Mo in No. 229, freestanding (110) thin film (t = 1.34 nm), d = 6 ML, current parallel to [001], T = 300 K | PBEsol on rescaled r2SCAN geometries (remark: not checked against measurements) | Sharvin conductance per unit width with E<sub>F</sub> shifted by -0.2 eV: 24.2 G₀/nm | Sharvin conductance per unit width with E<sub>F</sub> shifted by -0.1 eV: 24.6 G₀/nm | Sharvin conductance per unit width with E<sub>F</sub> shifted by +0.1 eV: 26.3 G₀/nm | Sharvin conductance per unit width with E<sub>F</sub> shifted by +0.2 eV: 27.9 G₀/nm
β-Si<sub>3</sub>N<sub>4</sub>(0001) terminated with 6.0 NH<sub>2</sub> and 6.0 NH groups per nm², reaction N-H* + N-SiH(NMe2)2* → (N)2SiH(NMe2)* + HNMe2 (later ligand exchange; following N-H* + SiH(NMe2)3 → N-SiH(NMe2)2* + HNMe2; the grafted Si is bonded to one NH of the surface), 1.50 nm² slab cell | r2SCAN+rVV10 (remark: may be largely strain) | d(Si-N) of the new bond, product: 1.77 Å